First-principles data

Task: estimate the r2SCAN result for tetragonal ordered Mg0.5Hg0.5F2 in P4/mmm.
Answer: CBM effective mass 0.45 m₀

Q: What does r2SCAN give for Al5N2As3 in R3m (on the lattice of Ga5N2As3)?
A: The frequency of the lowest Γ-point optical mode (negative values denote imaginary frequencies) is 60.70 1/cm.

Q: What does r²SCAN+SOC give for cubic ScAgCuIn in F-43m ((001) in-plane biaxial strain of -1%)?
A: The average DOS within approximately ±0.2 eV of the Fermi level is 0.358 states/eV per atom, the ⟨vF⟩ is 6.182 10⁵ m/s, the strain-induced change in total energy is 0.865 meV atom⁻¹ and the mean in-plane normal stress in the tension-positive convention is -0.730 GPa.

Task: estimate the WC result for rhombohedral SrCaNBr in R-3m (remark: doubtful: it includes the strain energy of another functional's geometry).
Answer: formation energy -1.50 eV/atom

Q: What does PET-OMat-S (machine-learned potential) give for rhombohedral InGa3VSb5 in R3m?
A: The single-crystal elastic constant C44 is 13.60 GPa, the VRH Poisson's ratio is 0.326, the aggregate compressional wave velocity VP is 3.531 km/s, the transverse wave speed cT in a polycrystalline solid is 1.794 km/s and the Debye temperature (elastic) is 189.9 K.

Task: estimate the LDA result for tetragonal LiInO2 in I-42d.
Answer: ⟨ε∞⟩ 4.093, orientationally averaged refractive index in the long-wavelength limit 2.023 and birefringence (ne − no) 0.039

Q: What does PET-OMat-S (machine-learned potential) give for hexagonal Ti2Pb in P63/mmc?
A: The bulk modulus B0 is 100 GPa.

Q: What does HISS+SOC give for tetragonal La3RhZn2 in P4/mmm?
A: The calculated band gap is 0.00 eV.